{"compound": "Ti₂NbMo₃", "space_group": "#38", "method": "PET-OMat-S (machine-learned potential)", "GH [GPa]": 45.78, "Young's modulus (Voigt–Reuss–Hill average) [GPa]": 126.7, "ν (Hill average)": 0.383, "polycrystalline longitudinal elastic wave velocity vl [km/s]": 5.476, "vt (polycrystal) [km/s]": 2.382, "θD from the mean sound velocity [K]": 315.6}
{"compound": "Ti₂AgAu₃", "space_group": "#74", "method": "PET-OMat-S (machine-learned potential)", "GH [GPa]": 38.26, "Young's modulus (Voigt–Reuss–Hill average) [GPa]": 103.6, "ω_max(Γ) of the simulation cell [cm^-1]": 262.6, "ν (Hill average)": 0.354, "polycrystalline longitudinal elastic wave velocity vl [km/s]": 3.673, "vt (polycrystal) [km/s]": 1.744}
{"compound": "RbK₂ReO₄", "space_group": "#82", "method": "DFT (r2SCAN)", "GH [GPa]": 15.41, "Young's modulus (Voigt–Reuss–Hill average) [GPa]": 40.26, "elastic stiffness coefficient c11 [GPa]": 84.65, "elastic stiffness coefficient c12 [GPa]": 29.98, "elastic stiffness coefficient c13 [GPa]": 24.09, "elastic stiffness coefficient c33 [GPa]": 30.98}
{"compound": "SrSiV₂O₈", "space_group": "#147", "method": "PET-OMAD-S (machine-learned potential)", "remark": "doubtful: the cell is unstable against strain in DFT", "GH [GPa]": 38.69, "Young's modulus (Voigt–Reuss–Hill average) [GPa]": 100.7, "elastic stiffness coefficient c11 [GPa]": 177.8, "elastic stiffness coefficient c12 [GPa]": 88.50, "elastic stiffness coefficient c13 [GPa]": 39.42, "elastic stiffness coefficient c33 [GPa]": 111.5}